GeSi3 (Pmn21)
functional: PBE
remark: doubtful
average electron effective mass: 0.28 m_e

NaSnP (P6₃mc), (10-10) in-plane biaxial strain of +1%
functional: PBE
average electron effective mass: 0.28 m_e

BiBr3 (P6322)
functional: LDA
remark: doubtful
average electron effective mass: 0.36 m_e

GeSi₂N₄ (P2₁/m), +3% shear deformation between [010] and [100]
functional: PBE
average electron effective mass: 0.42 m_e

PbCaHf₂O₆ (I-42m)
functional: r²SCAN+rVV10
remark: doubtful
average electron effective mass: 0.45 m_e

Ba2SnTiO6 (P4mm), +3% shear strain between [001] and [100]
functional: r²SCAN
average electron effective mass: 0.52 m_e

Hf2SnSiO8 (I-4m2)
functional: PBEsol
average electron effective mass: 0.54 m_e

Al₅GaN₆ (P31m)
functional: LDA
average electron effective mass: 0.32 m_e

CaGaSiH (P3m1)
functional: r²SCAN
average electron effective mass: 0.26 m_e

ZnCdGe2O6 (R3)
functional: LDA
average electron effective mass: 0.21 m_e

CdSiMoO₆ (P312)
functional: LAK
average electron effective mass: 1.25 m_e

ordered Sn₀.₅Ge₀.₂₅Si₀.₂₅O₂ (C2/m)
functional: PBEsol
average electron effective mass: 0.23 m_e

bismoclite (bismuthyl chloride)
functional: vdW-DF-cx
remark: doubtful: it relaxed to a cell whose proportions differ from the given one's by over 8%
average electron effective mass: 0.36 m_e

RbNaLi2O2 (Pmn21), +2.4% uniaxial strain along [001], other dimensions held
functional: PBEsol
average electron effective mass: 0.45 m_e

ordered CsPbCl₁.₅Br₁.₅ (Pmmm), uniaxial strain ε = +1.6% along [010]
functional: PBEsol
average electron effective mass: 0.20 m_e

MgZn4S5 (R3m), +1.5% biaxial strain in the (0001) plane
functional: PBE
average electron effective mass: 0.18 m_e

GeTi₂O₆ (C2)
functional: WC
remark: doubtful
average electron effective mass: 1.86 m_e

NiHfO₃ (R-3), fixed NiTiO₃ cell
functional: PBE
average electron effective mass: 1.71 m_e

Ba2HfPbO6 (P4/mmm)
functional: LDA
average electron effective mass: 0.21 m_e

ordered LiTa₀.₅Nb₀.₅O₃ (R-3)
functional: PBEsol
average electron effective mass: 0.61 m_e

CsRbPtI₆ (F-43m)
functional: r²SCAN
average electron effective mass: 0.38 m_e

ordered Zr₀.₂₅Ti₀.₇₅O₂ (Cmmm), biaxially strained by -2.4% in the (010) plane, cell otherwise fixed
functional: PBE
remark: doubtful
average electron effective mass: 0.97 m_e

ScInGaN3 (Cm)
functional: LDA
average electron effective mass: 0.19 m_e

ordered Zr₀.₇₅Hf₀.₂₅O₂ (P-4m2)
functional: PBEsol
average electron effective mass: 0.81 m_e